First-principles data

Mo4N3 (molybdenum nitride) (C2/m) by PET-MAD-S 1.6 (machine-learned potential) → energy of formation -0.47 eV/atom
TiPt2S5Se (Cm), -0.75% uniaxial deformation along [100] by rev-vdW-DF2 → calculated band gap 0.46 eV
Ru-Ag-Cu compound Ru2AgCu3 (Amm2), +1.5% uniaxial deformation along [001] by r²SCAN+SOC → density of states within about 0.2 eV of the Fermi level 1.043 states/eV per atom, energy relative to the unstrained cell 1.270 meV/atom, uniaxial stress, positive in tension 1.928 GPa
Mo2AuSe4 (molybdenum gold selenide) (Fd-3m), with the lattice vectors of Cr2AuSe4 by r²SCAN+SOC → density of states within about 0.4 eV of the Fermi level 0.422 states/eV per atom, largest spin moment on one atom 2.239 μB, largest orbital moment on one atom, in size 0.039 μB
Nb-Co-Ir compound Nb2CoIr (Pmn21) by PET-MAD-S 1.6 (machine-learned potential) (remark: doubtful: it relaxed to a cell whose proportions differ from the given one's by over 8%) → volume 15.6 Å³/atom
YSi3 (Pm-3m) by GAM → density of states within about 0.4 eV of the Fermi level 0.357 states/eV per atom
MnNF (Pmn21) by PBEsol (remark: doubtful: it relaxed to a cell whose proportions differ from the given one's by over 8%) → density of states within about 0.2 eV of the Fermi level 0.533 states/eV per atom, largest spin moment on one atom 1.678 μB
Mo (Im-3m), -2.25% biaxial strain in the (111) plane by PBEsol → density of states within about 0.2 eV of the Fermi level 0.610 states/eV per atom, mean Fermi velocity 8.218 10⁵ m/s, energy relative to the unstrained cell 21.26 meV/atom, mean in-plane stress, positive in tension -9.810 GPa
NbPtSTe3 (P3m1) by HSE06 (remark: doubtful: it includes the strain energy of another functional's geometry) → energy of formation -0.55 eV/atom
Rh-In-Sn compound Rh2In2Sn (P-3m1) by HISS (remark: without LO-TO splitting) → top optical phonon 202 cm-1
Ir-Cu compound IrCu6 (R-3m), -1% uniaxial deformation along [0001] by PBEsol → density of states within about 0.2 eV of the Fermi level 0.415 states/eV per atom, energy relative to the unstrained cell 1.269 meV/atom, uniaxial stress, positive in tension -3.097 GPa
Fe-Pt-Ni compound Fe2Pt3Ni7 (C2/m) by r²SCAN → energy of formation -0.19 eV/atom
Cs4RbAuO2Te (P4/mmm) by rSCAN (remark: doubtful: it includes the strain energy of another functional's geometry) → energy of formation -1.15 eV/atom
ZrCr2SiC4 (P3m1) by MACE-MPA-0 (machine-learned potential) → shear modulus (Hill average) 49.30 GPa, Young's modulus (Hill average) 133.1 GPa, elastic constant C11 213.9 GPa, elastic constant C12 129.6 GPa, elastic constant C13 90.12 GPa, elastic constant C33 287.9 GPa
Ta3NbC5 (tantalum niobium carbide) (Cm) by r²SCAN → density 10.60 g/cm³, mean distance to the nearest neighbour 2.153 Å, lattice constant a 9.973 Å, lattice constant b 4.378 Å, lattice constant c 7.053 Å, β of the conventional cell 134.9 °
WTi2S2Se4 (P3m1) by rev-vdW-DF2 → volume 21.0 Å³/atom